Calculated properties

La2PdRu (space group #225) / r2SCAN+SOC / average volume per atom: 23.4 Å³ per atom
HgPbCl6 (space group R-3) / AK13 (remark: doubtful) / hole effective mass (harmonic mean over directions): 3.138 m_e
InMg4Zn3 (space group #123) / HSE06 / ΔHf: -0.06 eV per atom
AgCuSiTe4Zn (space group #82) / PET-OMat-S (machine-learned potential) / C44: 26.76 GPa / isotropic Poisson ratio (VRH): 0.314 / vL (polycrystal): 3.606 km s⁻¹ / transverse wave speed cT in a polycrystalline solid: 1.879 km s⁻¹ / θD from the mean sound velocity: 203.7 K
MgSeTe3Zn3 (space group #160) / PET-MAD-S 1.6 (machine-learned potential) / ΔHf: -0.80 eV per atom
Be3S5SeZn3 (space group #156), (0001) in-plane biaxial strain of -2% / r²SCAN / strain along the (0001) plane normal: 0.974 %
CdClLiSe (space group #160), in the unit cell of LiMgSeCl / LDA / calculated minimum direct band gap: 1.388 eV
Ti2ZnSn (space group I-4m2) / LDA / DOS within ~0.2 eV of EF: 0.701 states/eV per atom / average vF: 2.042 10⁵ m/s
CdPb2S4Sn (space group #25) / PBEsol / lowest optical phonon frequency at Γ (imaginary shown as negative): -31.54 cm^-1
AlB2P4Sb (space group #6), in the unit cell of GaAlB2P4 / HSE06 / calculated band gap Eg: 0.00 eV
CdHg3S2Se2 (space group #35), in the unit cell of Hg3ZnS2Se2 / r²SCAN (remark: without LO-TO splitting) / ω_max(Γ): 286 cm^-1
Al2As2Ga2PSb (space group #42) / MS2 / ΔHf: -0.41 eV per atom